Calculated properties

When defective TiO2 (structure type α-PbO2) with 1 O missing and 2 Ti substituted by Y in 12 f.u. (most stable configuration found, fully relaxed cell, P1 symmetry) is calculated with r2SCAN+rVV10 (remark: not checked against measurements; the α-PbO2-type cell is partly reconstructed; the α-PbO2-type cell's phonons weren't tested), the average length of the bonds to titanium is 1.919 Å, the ECN of Ti is 5.1, the average length of the bonds to yttrium is 2.266 Å and the ECN of Y is 6.3.
We ran r2SCAN+rVV10 on α-PbO2-type TiO2 with 1 Ca for Ti and 1 O vacancy in 16 formula units (lowest arrangement found, stress-free, space group P1) (remark: not checked against measurements; the α-PbO2-type cell is partly reconstructed; the α-PbO2-type cell's phonons weren't tested) and found that its average length of the bonds to titanium is 1.932 Å, its ECN of Ti is 5.4, its average length of the bonds to calcium is 2.278 Å and its ECN of Ca is 5.2.